[LDA] monoclinic indium tin iodide InSnI₃ (C2/m, no. 12) (remark: doubtful: it includes the strain energy of another functional's geometry): formation enthalpy = -0.79 eV atom⁻¹
[HSE06] tetragonal Ba₂GaBi₅ intermetallic (I4mm, no. 107): density of states within about 0.4 eV of the Fermi energy = 0.465 states/eV per atom
[Hartree-Fock] sphalerite zinc telluride, C atom occupying a Zn lattice site, sublattice concentration 1/16: calculated largest spacing between adjacent energy levels near the Fermi level = 6.769 eV, calculated energy gap between occupied and unoccupied states = 6.769 eV; vs expt.: undoped ZnTe (F-43m): band gap = 2.26 eV (298 K)
[LDA] monoclinic Y₄Se₃O₂ (C2/m, no. 12): density of states within about 0.4 eV of the Fermi energy = 0.332 states/eV per atom
[MACE-MPA-0+D3(BJ) (machine-learned potential)] HfSnSe4 (P21/m), sheet, 1 layer: cleaving energy = 0.37 J m⁻²
[PBEsol] rhombohedral platinum telluride Pt₃Te₂ (R32, no. 155), (101̄0) slab, 7.8 Å thick film: density of states within about 0.2 eV of the Fermi energy = 0.451 states/eV per atom
[r2SCAN] tetragonal TaVMn₂Ir₂Al₂ (P4̄m2, no. 115), neutral Al on the Mn site, 32-atom supercell: average nearest-neighbor outward relaxation at the defect site = 0.027 Å, displacement d_max of the most displaced host atom = 0.098 Å
[r²SCAN+rVV10] cementite-type Cr₃C, (001) slab, 8.9 Å thick film: calculated band gap E_g = 0.00 eV
[r²SCAN+D3(BJ)] 2H-tungsten(IV) sulfide, 2D slab, number of layers: 2 (remark: doubtful): average electron effective mass = 0.30 m_e
[r2SCAN] tetragonal cesium copper gold chloride Cs₂CuAuCl₆ (I4/mmm, no. 139) (remark: doubtful: two programs disagree under PBEsol): reflectance at 589 nm = 9.569 %, imaginary part of the refractive index at 589 nm = 0.643
[HSE06] monoclinic strontium tin telluride SrSn₅Te₆ (C2/m, no. 12), (010) slab, 20.2 Å thick film: valence band maximum below the vacuum level = 4.96 eV
[HSE06] orthorhombic rhodium monoarsenide (RhAs) (Pnma, no. 62), (100) slab, 8.4 Å thick film: calculated band gap E_g = 0.00 eV; vs expt.: bulk RhAs (B31, Pnma): band gap = 0 eV (a metal, no gap)
[r2SCAN] tetragonal cobalt germanide Co₈Ge (I4/mmm, no. 139), neutral Ge on the Co site (next to 11 Co and 1 Ge), in the cobalt-rich limit, using a cell of 27 atoms: defect formation enthalpy ΔH_f = 0.70 eV
[LDA] monoclinic vanadium molybdenum arsenide VMoAs₄ (Cm, no. 8): density of states within about 0.4 eV of the Fermi energy = 0.464 states/eV per atom
[PBEsol] SmTlS2 (R-3m), La substituting for Sm, 1 in 7: substitution energy E_sub = -0.63 eV
[PBEsol] Ca2Pt3NiSi4 (P-4m2), neutral Ni-on-Si antisite (site 1 of 3), 30-atom cell: density of states within about 0.4 eV of the Fermi energy = 0.553 states/eV per atom
[r2SCAN] Y6ScGaN8 (R-3m), S substituting for N (site 2 of 4), 1 in 24: calculated largest spacing between adjacent energy levels near the Fermi level = 0.736 eV, calculated energy gap between occupied and unoccupied states = 0.000 eV
[r²SCAN+SOC] La2Rh4GaAs3 (C222), Ni substituting for Rh (site 2 of 3), 1 in 12: density of states within about 0.4 eV of the Fermi energy = 0.607 states/eV per atom
[PET-OMAD-S (machine-learned potential)] orthorhombic zirconium aluminum nitride Zr₃AlN (Cmcm, no. 63): volume = 17.1 Å³/atom
[HSE06] rhombohedral KIBr₂ (R3̄m, no. 166), Cl atom occupying a Br lattice site, sublattice concentration 1/14: calculated largest spacing between adjacent energy levels near the Fermi level = 3.063 eV, calculated energy gap between occupied and unoccupied states = 3.063 eV
[vdW-DF2] Ni6In2SnSb (P-6m2), neutral Sb-on-In antisite, 30-atom cell: density of states within about 0.4 eV of the Fermi energy = 0.727 states/eV per atom
[r2SCAN] La8As3PSe4 (R-3m), Y substituting for La (next to 2 As, 1 P and 3 Se), 1 in 16: density of states within about 0.4 eV of the Fermi energy = 0.417 states/eV per atom
[vdW-DF2] Sn5Ge4Si3 (P3m1), Pb substituting for Si (next to 3 Ge and 1 Sn), 1 in 9: calculated energy gap between occupied and unoccupied states = 0.000 eV
[LDA] tetragonal PtIn₆ intermetallic (P4/mmm, no. 123): density of states within about 0.4 eV of the Fermi energy = 0.478 states/eV per atom
[HISS+SOC] Cd4HgS4Se (R3m): calculated band gap E_g = 1.63 eV
[LDA] Zn2TiO4 (P4322), Ta substituting for Ti, 1 in 4 (remark: doubtful: the moment doesn't fit the electron count, so bands are partly filled on this k-mesh): net spin magnetisation per cell = 0.664 μ_B, maximum site-projected spin moment = 0.259 μ_B
[r2SCAN] MgFe2Pd9 (P4/mmm), neutral Pd vacancy (site 1 of 4), 48-atom cell: density of states within about 0.4 eV of the Fermi energy = 0.686 states/eV per atom, spin polarisation of the electronic states near the Fermi level = -29.22 %, net spin magnetisation per cell = 35.55 μ_B, maximum site-projected spin moment = 3.548 μ_B
[HSE12] beta-TaNO, (110) slab, 3.5 Å thick film: valence band maximum below the vacuum level = 6.58 eV
[MACE-MPA-0 (machine-learned potential)] monoclinic Mn₂Fe₃Pd intermetallic (C2/m, no. 12): formation enthalpy = 0.08 eV atom⁻¹
[r2SCAN] monoclinic Ag₂In₂GeO₆ (C2/m, no. 12): mean nearest-neighbour (NN) distance of indium for a coordination number of 6 = 2.184 Å
[PBEsol+D3(BJ)] monoclinic ordered Al₀.₂₅Ga₀.₇₅GeSe (Pm, no. 6) (remark: doubtful: it includes the strain energy of another functional's geometry): mixing enthalpy with respect to R3̄m GaGeSe and R3̄m AlGeSe = -1.589 meV atom⁻¹
[PET-MAD-S 1.6 (machine-learned potential)] Ti3InN (C2/m), Pb substituting for In, 1 in 6: substitution energy E_sub = 0.26 eV